With DFT (r2SCAN), we obtain for Sr2AlSi2 (C2/m) a reflectance at a wavelength of 450 nm of 39 %, a reflectance at a wavelength of 550 nm of 40 %, a reflectance at a wavelength of 633 nm of 36 % and a reflectance at a wavelength of 650 nm of 35 %.

Calculations on Pt2Ge3 (P21/m) with DFT (r2SCAN) yield a reflectance at a wavelength of 450 nm of 53 %, a reflectance at a wavelength of 550 nm of 54 %, a reflectance at a wavelength of 633 nm of 56 % and a reflectance at a wavelength of 650 nm of 57 %.

With DFT (r2SCAN), we obtain for YPtSn$_{2}$ (Cmcm) a reflectance at a wavelength of 450 nm of 49 %, a reflectance at a wavelength of 550 nm of 51 %, a reflectance at a wavelength of 633 nm of 52 % and a reflectance at a wavelength of 650 nm of 52 %.

With DFT (r2SCAN), we obtain for Ta$_{3}$Ru$_{4}$Zn (Pmmm) a reflectance at a wavelength of 450 nm of 57 %, a reflectance at a wavelength of 550 nm of 53 %, a reflectance at a wavelength of 633 nm of 54 % and a reflectance at a wavelength of 650 nm of 54 %.

Calculations on ScNiRhSn (F-43m) with DFT (r2SCAN) yield a reflectance at a wavelength of 450 nm of 45 %, a reflectance at a wavelength of 550 nm of 45 %, a reflectance at a wavelength of 633 nm of 43 % and a reflectance at a wavelength of 650 nm of 43 %.

Calculations on Ca$_{5}$Zn (P4/mmm) with DFT (r2SCAN) yield a reflectance at a wavelength of 450 nm of 51 %, a reflectance at a wavelength of 550 nm of 75 %, a reflectance at a wavelength of 633 nm of 77 % and a reflectance at a wavelength of 650 nm of 77 %.

With DFT (r2SCAN), we obtain for LaMg$_{3}$Ge$_{2}$ (C2/m) a reflectance at a wavelength of 450 nm of 55 %, a reflectance at a wavelength of 550 nm of 51 %, a reflectance at a wavelength of 633 nm of 50 % and a reflectance at a wavelength of 650 nm of 49 %.

Calculations on Ti$_{3}$AlC (Cmcm) with DFT (r2SCAN) yield a reflectance at a wavelength of 450 nm of 45 %, a reflectance at a wavelength of 550 nm of 49 %, a reflectance at a wavelength of 633 nm of 50 % and a reflectance at a wavelength of 650 nm of 50 %.

With DFT (r2SCAN), we obtain for Sr2RuRhSi2 (P-4m2) a reflectance at a wavelength of 450 nm of 34 %, a reflectance at a wavelength of 550 nm of 35 %, a reflectance at a wavelength of 633 nm of 44 % and a reflectance at a wavelength of 650 nm of 45 %.

With DFT (r2SCAN), we obtain for FeIr$_{4}$Zn$_{2}$Ge (P4/mmm) a reflectance at a wavelength of 450 nm of 51 %, a reflectance at a wavelength of 550 nm of 51 %, a reflectance at a wavelength of 633 nm of 51 % and a reflectance at a wavelength of 650 nm of 52 %.

Calculations on ScFe$_{4}$Zn (F-43m) with DFT (r2SCAN) yield a reflectance at a wavelength of 450 nm of 51 %, a reflectance at a wavelength of 550 nm of 56 %, a reflectance at a wavelength of 633 nm of 56 % and a reflectance at a wavelength of 650 nm of 58 %.

With DFT (r2SCAN), we obtain for Sc$_{6}$Sb$_{2}$AsSe$_{3}$ (C2/m) a reflectance at a wavelength of 450 nm of 34 %, a reflectance at a wavelength of 550 nm of 33 %, a reflectance at a wavelength of 633 nm of 33 % and a reflectance at a wavelength of 650 nm of 33 %.